Computed values

formula	theory	remark	Rh-C bond length in the transition state (breaking bond) [angstrom]	C-H separation at the saddle point for the nascent bond [angstrom]	ν‡ (magnitude of the imaginary frequency, fixed slab) [cm-1]	net Bader charge on the adsorbate in the activated complex [e]	zero-point vibrational energy correction to the forward reaction barrier [eV]
reaction Rh(CH2CHCHCH2)(Cp)* + H* → Rh(CH2CHCHCH2)* + CpH* on Rh(111)	rev-vdW-DF2	the saddle is only one stage's, and another may be higher; a lower path, on which other bonds change too, may exist; DFT didn't follow the whole path	2.11	1.35	506	0.18	0.00